Computed values

MnPd₅S (manganese palladium sulfide) (space group P4/mmm, #123) by WC => density of states within about 0.4 eV of the Fermi level 0.463 states/eV per atom, spin polarisation near the Fermi level 14.34 %, largest spin moment on one atom 4.171 μB
CsTlTcFCl5 (space group Imm2) by hybrid DFT (HSE06) => calculated band gap 0.00 eV
Mg2Rh3Ge2 (space group R-3m) by PET-MAD-S 1.6 (machine-learned potential) => lowest optical phonon at the zone centre (negative if imaginary) 103.0 cm⁻¹
intermetallic FeRu₄Co₄Ni (space group P4/m, #83) by TM (remark: doubtful) => magnetic moment 0.98 μB/atom